Computed values

When the (010) orthorhombic HfIn$_{2}$ surface in Cmmm, orthorhombic (13.5 Å thick film) is calculated with r2SCAN, the density of states within about 0.2 eV of the Fermi level is 0.359 states/eV per atom.
When the (100) monoclinic IrAsTe surface in P2$_{1}$/c, monoclinic (12.4 Å thick film) is calculated with HSE06 (remark: doubtful: it includes the strain energy of another functional's geometry), the surface energy is 0.79 J/m2.
When tetragonal V$_{5}$S$_{4}$ in I4/m, tetragonal is calculated with r2SCAN, the formation energy is -1.06 eV/atom.
We ran HSE06 on Pb substituting for Ir in a sheet of IrSF (1 in 12) (remark: doubtful: it includes the strain energy of another functional's geometry) and found that its substitution energy is 0.46 eV.
When the (001) orthorhombic SrPtH$_{4}$ surface in Immm, orthorhombic (14.0 Å thick film) is calculated with HSE06, the electron affinity is 3.89 eV.
When tetragonal PuOF in P4/nmm, tetragonal is calculated with PBEsol+U+SOC, the net magnetic moment is 1.55 μB/atom.
We ran r2SCAN on a (100)-oriented film of HfPtPd$_{2}$ (~10 Å slab cut parallel to {110} of the tetragonal parent structure, with Ag occupying the outermost Pd sites) and found that its theoretical band gap is 0.00 eV.
We ran vdW-DF3-opt2 on the (010) surface of Ba6NO3F2 in C2/m (5.9 Å film) (remark: doubtful: it includes the strain energy of another functional's geometry) and found that its surface energy is 0.56 J/m2.
When the (010) monoclinic Cd$_{2}$HgZn$_{2}$S$_{5}$ surface in Cm, monoclinic (6.0 Å thick film) is calculated with HSE06, the surface energy is 0.40 J/m2.
We ran HSE12 on the (11-20) trigonal Y$_{3}$AsS$_{2}$ surface in P-3m1, trigonal (9.8 Å thick film) and found that its theoretical band gap is 0.00 eV.
We ran r²SCAN+D3(BJ) on an ultrathin sheet of monoclinic VSnSSe$_{3}$ in Pm, monoclinic (2-layer) (remark: doubtful: the cells may differ in a second way, such as a distortion that only some of them made, so their differences needn't come from the stated change) and found that its cleavage energy is 0.36 J/m2.
We ran r2SCAN on a Sc$_{Ca}$ center in orthorhombic CaLaCuSSe$_{2}$ in Cmcm, orthorhombic (sublattice concentration 1/6) and found that its lattice constant a is 4.001 Å, its lattice constant b is 12.88 Å, its lattice constant c is 11.00 Å, its mean distance from the doped site to its 6 nearest neighbours is 2.870 Å and its change in volume per atom is -1.664 %.
We ran MACE-MPA-0 (machine-learned potential) on a Zn$_{Al}$ center in tetragonal ZrAuAl$_{2}$ in P4/mmm, tetragonal (sublattice concentration 1/16) and found that its substitution energy is 0.42 eV.
We ran AM05 on a Ge$_{Ga}$ center in cubic Ir$_{2}$ZnGa in Fm-3m, cubic (sublattice concentration 1/8) (remark: doubtful: it includes the strain energy of another functional's geometry) and found that its substitution energy is 0.13 eV.
We ran optB88-vdW on tetragonal TaNi$_{2}$Al$_{5}$ in I4/mmm, tetragonal and found that its density of states within about 0.4 eV of the Fermi level is 0.308 states/eV per atom.
When tetragonal Pb$_{5}$SSe$_{4}$ in I4/m, tetragonal is calculated with r2SCAN, the volume is 28.9 Å³/atom.
When the (110) tetragonal Mg$_{4}$ScRh$_{5}$ surface in P4/mmm, tetragonal (8.8 Å thick film) is calculated with LDA, the density of states within about 0.2 eV of the Fermi level is 0.731 states/eV per atom.
When a He$_{i}$[0] center in trigonal Eu$_{2}$H$_{3}$Br in P-3m1, trigonal (24-site supercell, all Δμ = 0 relative to the elemental phases) is calculated with PET-OMat-S+D3(BJ) (machine-learned potential), the formation energy is 0.41 eV.
We ran r2SCAN on a V$_{Zr}$[0] center in hexagonal Zr$_{2}$PtGa$_{3}$ in P6$_{3}$/mmc, hexagonal (36-atom simulation cell) and found that its density of states within about 0.4 eV of the Fermi level is 0.658 states/eV per atom.
When a Zr$_{Sn}$ center in cassiterite (SnO$_{2}$) (25% Zr-doped) is calculated with HSE06, the lattice constant a is 4.785 Å, the lattice constant c is 3.206 Å, the mean distance from the doped site to its 6 nearest neighbours is 2.090 Å and the change in volume per atom is 1.796 %.
We ran LDA on the (110) Heusler Zr$_{2}$TiAl surface (7.2 Å thick film) and found that its density of states within about 0.2 eV of the Fermi level is 1.549 states/eV per atom, its spin polarisation near the Fermi level is 2.32 % and its largest spin moment on one atom is 1.506 μB.
We ran r2SCAN on trigonal BaRuIrO$_{6}$ in P312, trigonal and found that its net magnetic moment is 0.11 μB/atom.
When orthorhombic Sc$_{6}$Ru$_{3}$Ir$_{2}$ in Immm, orthorhombic is calculated with PBEsol, the longitudinal speed of sound in a polycrystal is 4.947 km/s, the transverse speed of sound in a polycrystal is 2.449 km/s and the elastic Debye temperature is 316.6 K.
When the (111) surface of IrRh3 in Pm-3m (4.4 Å film) is calculated with HSE12s, the work function is 5.34 eV.
We ran rVV10 on Co substituting for Ti in TiS3 in P21/m (1 in 8) and found that its substitution energy is 4.36 eV.
We ran HSE06 on a V$_{Hf}$[0] center (14-fold site) in trigonal Hf$_{6}$FeSe$_{2}$ in P31m, trigonal (27-atom simulation cell) and found that its density of states within about 0.4 eV of the Fermi level is 0.466 states/eV per atom.
We ran HSE12 on the (101) tetragonal HfPd$_{4}$Zn$_{5}$ surface in P4/mmm, tetragonal (12.1 Å thick film) and found that its density of states within about 0.2 eV of the Fermi level is 0.281 states/eV per atom.
We ran r2SCAN on a Fe$_{Cu}$ center (site 2 of 2) in orthorhombic BaCu$_{3}$O$_{4}$ in Cmmm, orthorhombic (sublattice concentration 1/12) (remark: doubtful: it includes the strain energy of another functional's geometry) and found that its substitution energy is -2.41 eV.
We ran HSE06 on MgCd2SeTe2 in Imm2 and found that its theoretical widest gap near the Fermi level is 1.810 eV and its theoretical gap between filled and empty levels is 1.810 eV.
We ran PBEsol on the (0001) hexagonal Co surface in P6/mmm, hexagonal (4.0 Å thick film) and found that its mean distance to the nearest neighbour is 2.304 Å, its distance between the film's outermost nuclei is 2.285 Å and its shortest distance between two atoms is 2.250 Å.
When the (11-20) surface of Ir2RhCo3 in P3m1 (6.6 Å film) is calculated with PBEsol, the work function is 4.65 eV.
When a Cd$_{Ti}$ center (site 2 of 2) in tetragonal TiAl$_{3}$ in I4/mmm, tetragonal (25% Cd-doped) is calculated with AM05, the density of states within about 0.4 eV of the Fermi level is 0.481 states/eV per atom.